crystal; symmetry; system; functional; result
ZrCr2Pd9; P4/mmm; -; PET-OMat-S (machine-learned potential); frequency of the lowest Γ-point optical mode (negative values denote imaginary frequencies) 76.07 cm^-1
In2PbS5; P1; keeping the In2SnS5 lattice; r2SCANh; calculated smallest direct gap 1.801 eV